DFT results

We ran r2SCAN on HSE06 geometries on the Se_Si–H_i complex in diamond cubic Si (space group Fd-3m, #227) (charge 0, spin 1/2, about C3v symmetry, nucleus: Si with 3 Si at 2.34 to 2.35 Å and 1 Se at 2.45 Å, with the most spin, mean of 3 alike) (remark: the cell is far too small for this state) and found that its site spin magnetisation (Voronoi-cell integration) is 0.083 electrons.